First-principles data

We ran rev-vdW-DF2 on pseudomorphic Ta on single-layer WS2 (remark: the same calculation in r2SCAN+rVV10 missed its lab check on wetting) and found that its energy per atom to add monolayer 1 from the unstrained bulk metal (negative if it wets) is 2.22 eV, its energy per atom to add monolayer 2 from the unstrained bulk metal is -0.11 eV, its energy per atom to add monolayer 3 from the unstrained bulk metal is 0.14 eV, its change in surface energy from the first monolayer, against the bulk metal is 4.08 J/m² and its binding energy per atom of the first monolayer against free atoms (positive if bound) is 6.03 eV.